{"compound": "the aqueous cleavage of the Si-H bond of Si(OSiH3)2(SiH3)-H (a cluster model of silicon's native oxide) by NH2O⁻", "system": "3 further explicit waters, etchant at 1 mol/L, associative path", "method": "r²SCAN-D4/SMD//B3LYP-D4", "remark": "this method missed its lab check; no saddle was found, so a constrained structure stands in for it", "Gibbs energy of the first transition state relative to the separated reactants (Si-O forms, 25 °C) [kJ/mol]": 27.1}
{"compound": "hydrolytic Si–N bond cleavage in the silicon nitride model cluster Si(NH₂)₃–N(SiH₃)₂ by water with CH₃COOH assistance in the aqueous phase", "system": "3 additional explicit H₂O, etchant at 1 mol L⁻¹, associative reaction path", "method": "ωB97M-V/C-PCM//B3LYP-D4", "remark": "this method missed its lab check; no saddle was found, so a constrained structure stands in for it", "Gibbs energy of the first transition state relative to the separated reactants (Si-O forms, 25 °C) [kJ/mol]": 40.4}
{"compound": "the aqueous cleavage of the Si-C bond of SiF3-C6H5 (a cluster model of a low-k film, as made or after a plasma) by F⁻", "system": "3 further explicit waters, etchant at 1 mol/L, associative path", "method": "LC-ωPBE-D3(BJ)/SMD//B3LYP-D4", "remark": "this method missed its lab check; no saddle was found, so a constrained structure stands in for it", "Gibbs energy of the first transition state relative to the separated reactants (Si-F forms, 25 °C) [kJ/mol]": 33.4}
{"compound": "neutral aqueous hydrolysis of SiH₂(GeH₃)–OH (a cluster mimicking SiGe) at the Si–O bond", "system": "+3 explicit H2O, pure H2O, associative", "method": "PBE0-D3(BJ)/SMD//B3LYP-D4", "remark": "this method missed its lab check; in ωB97M-V/SMD it lies below a neighboring minimum, so is no barrier from that side", "Gibbs energy of the first transition state relative to the separated reactants (Si-O forms and 2 H transfers, 25 °C) [kJ/mol]": 83.7, "Gibbs energy of the second transition state relative to the separated reactants (Si-O breaks and 2 H transfers, 25 °C) [kJ/mol]": 83.5}
{"compound": "the aqueous cleavage of the Si-O bond of SiH2(GeH3)-OH (a cluster model of SiGe) by HF", "system": "3 further explicit waters, etchant at 1 mol/L, associative path", "method": "DLPNO-CCSD(T)/CBS//B3LYP-D4 plus ωB97M-V/SMD solvation", "remark": "this method missed its lab check; in ωB97M-V/SMD it lies below a neighboring minimum, so is no barrier from that side", "Gibbs energy of the first transition state relative to the separated reactants (Si-F forms and 2 H transfers, 25 °C) [kJ/mol]": 69.9, "Gibbs energy of the second transition state relative to the separated reactants (2 H transfers, 25 °C) [kJ/mol]": 64.9}
{"compound": "Si(OH)₃-OH(aq) hydrolysis via Si–O scission", "system": "+6 explicit H2O, pure H2O, associative", "method": "ωB97M-V/C-PCM//B3LYP-D4", "remark": "this method missed its lab check; in ωB97M-V/SMD it lies below a neighboring minimum, so is no barrier from that side", "Gibbs energy of the first transition state relative to the separated reactants (Si-O forms and H transfer, 25 °C) [kJ/mol]": 77.8}
{"compound": "Ge–Si bond oxidation by aqueous H₂O₂/HCl in the GeH₂(OH)-SiH₃ cluster model of SiGe", "system": "1 mol dm⁻³ preassociated etchant, 3 further water molecules treated explicitly, oxidation in more than one elementary step", "method": "ωB97M-V/C-PCM//B3LYP-D4", "remark": "this method missed its lab check; in ωB97M-V/SMD it lies below a neighboring minimum, so is no barrier from that side", "Gibbs energy of the first transition state relative to the separated reactants (Si-O forms and H transfer, 25 °C) [kJ/mol]": 49.7}
{"compound": "the aqueous cleavage of the Si-O bond of Si(OH)3-OSi(CH3)3 (a cluster model of a silylated oxide or low-k film) by acid hydrolysis with H3O⁺", "system": "3 further explicit waters, etchant at 1 mol/L, associative path", "method": "ωB97M-V/SMD//B3LYP-D4", "remark": "this method missed its lab check; in ωB97M-V/SMD it lies below a neighboring minimum, so is no barrier from that side; probably too high, as the hydronium must stay beside the bond", "Gibbs energy of the first transition state relative to the separated reactants (Si-O forms and 2 H transfers, 25 °C) [kJ/mol]": 80.6}
{"compound": "Si-C scission of SiF₃-CH₂NH₂ by F⁻ in water, modelling a low-k film before or after plasma exposure", "system": "3 additional explicit H₂O, etchant at 1 mol L⁻¹, associative reaction path", "method": "DLPNO-CCSD(T)/CBS//B3LYP-D4 plus ωB97M-V/SMD solvation", "remark": "this method missed its lab check; no saddle was found, so a constrained structure stands in for it", "Gibbs energy of the first transition state relative to the separated reactants (Si-O forms and H transfer, 25 °C) [kJ/mol]": 48.7}
{"compound": "Si–Ge bond cleavage in Si(GeH₃)(OH)₂-GeH₃ (SiGe cluster model) by HF with HCl in aqueous solution", "system": "3 more waters included explicitly, 1 mol dm⁻³ etchant with its components already associated, proceeds associatively", "method": "r²SCAN-D4/SMD//B3LYP-D4", "remark": "this method missed its lab check", "Gibbs energy of the first transition state relative to the separated reactants (Si-F forms and H transfer, 25 °C) [kJ/mol]": 54.5, "Gibbs energy of the first intermediate relative to the separated reactants (adduct, 25 °C) [kJ/mol]": 23.1, "Gibbs energy of the second intermediate relative to the separated reactants (adduct, 25 °C) [kJ/mol]": 50.6, "Gibbs energy of the third transition state relative to the separated reactants (Si-Ge breaks, 25 °C) [kJ/mol]": 72.0, "Gibbs energy of the third intermediate relative to the separated reactants (with the bond broken and a new group on the center, 25 °C) [kJ/mol]": 52.0}
{"compound": "SiH₂(NH₂)-H cluster modelling H-rich nitride or polysilazane, with its Si-H bond oxidized by H₂O₂ in aqueous solution", "system": "stepwise oxidative pathway, 1 M etchant, 3 added explicit waters", "method": "r²SCAN-D4/SMD//B3LYP-D4", "remark": "this method missed its lab check; no saddle was found, so a constrained structure stands in for it", "Gibbs energy of the first transition state relative to the separated reactants (Si-O forms, 25 °C) [kJ/mol]": 59.3}
{"compound": "the aqueous cleavage of the Si-C bond of SiF3-CH2Si(OH)3 (a cluster model of SiC or SiCO) by water", "system": "3 further explicit waters, in pure water, associative path", "method": "ωB97M-V/C-PCM//B3LYP-D4", "remark": "this method missed its lab check; no saddle was found, so a constrained structure stands in for it", "Gibbs energy of the first transition state relative to the separated reactants (Si-O forms, 25 °C) [kJ/mol]": 24.8}